DFT results

| crystal | symmetry | system | functional | remark | density of states within about 0.4 eV of the Fermi energy [states/eV per atom] |
|---|---|---|---|---|---|
| Hf7TiC4N4 | Pmm2 | W substituting for Hf (site 5 of 5), 1 in 14 | WC | - | 0.248 |
| Ni7Si4 | P-6m2 | - | revPBE | doubtful: the average over energy may be far from the value at the Fermi level itself, and can even change the other way | 0.503 |